Crystal  Symmetry  Case  Theory  Total magnetic moment per atom [μB per atom]
LaFe2Si  R3m  (11-20) surface, 3.9 Å film  mBEEF  1.2